Calculated properties

| crystal | functional | remark | migration barrier of the pair of substitutional W and a vacancy on Ru sites (along [-12-1-3]) [eV] | migration barrier of the pair of substitutional W and a vacancy on Ru sites (in the plane, perpendicular to [-12-1-3]) [eV] | migration barrier of the W interstitial or interstitialcy (along [-12-1-3]) [eV] | migration barrier of the W interstitial or interstitialcy (in the plane, perpendicular to [-12-1-3]) [eV] |
|---|---|---|---|---|---|---|
| W diffusion along the (21-31) twin boundary in hcp Ru | r2SCAN | this method missed its lab check | 1.93 | 1.93 | 1.50 | 1.90 |